Computed values

| Compound | Space group | Case | Method | Remark | Specific surface energy [J m-2] |
|---|---|---|---|---|---|
| Hf<sub>4</sub>Zr<sub>6</sub>Ir<sub>9</sub>AuGe<sub>2</sub>Sb<sub>8</sub> | Cm, monoclinic | (100) facet | r2SCAN+rVV10 | may be polar | 1.98 |